{"compound": "Si(110), with one H on each top Si atom", "system": "etch step (*Si)(*SiH)2SiF + HF(g) + H2O(g) → (*SiH)2SiF2 + *SiH + H2O(g) (HF breaking the Si-Si back bond, with H2O as the proton's relay), 1.25 nm² cell", "method": "r2SCAN+rVV10", "remark": "its k-points omit Γ, so the gap may be too wide", "slab valence band maximum (VBM) including surface states, relative to vacuum, before reaction [eV]": -5.45, "energy of the lowest unoccupied state of the initial slab, referenced to vacuum [eV]": -3.37, "slab HOMO energy vs. vacuum after reaction, with any gas-phase product removed [eV]": -5.69, "vacuum-referenced energy of the slab's lowest unoccupied state after reaction and desorption of any volatile product [eV]": -3.58}
{"compound": "α-cristobalite SiO2(101) with 4.9 single silanols per nm², after adsorbing 1.2 HF per nm²", "system": "1.63 nm² cell", "method": "HSE06//r2SCAN+rVV10", "valence band maximum of the slab relative to vacuum [eV]": -9.12, "conduction band edge position of the slab vs. vacuum [eV]": -1.58}
{"compound": "bare β-Si3N4(0001)", "system": "reaction ZnEt2 → ZnEt* + Et* (dissociative adsorption), 1.50 nm² supercell", "method": "r2SCAN+rVV10", "highest occupied orbital energy E_HOMO of the unreacted slab (vacuum level at zero) [eV]": -6.21, "E_LUMO of the slab vs. vacuum (before the step) [eV]": -3.33, "change in the cell's outward dipole (with the products adsorbed, from the surface before the step) [e Å]": 0.25}